DFT results

At the r²SCAN level, a S-on-O substitution in alpha-aluminium oxide (R-3c) (charge 0) shows an Al Bader charge (mean of 2 atoms, 2.1 Å from defect centre) of 2.48 e, an Al Bader charge (mean of 2 atoms, 2.2 Å from defect centre) of 2.49 e, an O Bader charge (mean of 6 atoms, 2.7 Å from defect centre) of -1.67 e, an O Bader charge (mean of 3 atoms, 2.8 Å from defect centre) of -1.68 e, an O Bader charge (mean of 2 atoms, 2.9 Å from defect centre) of -1.67 e and an O Bader charge (mean of 2 atoms, 3.8 Å from defect centre) of -1.68 e.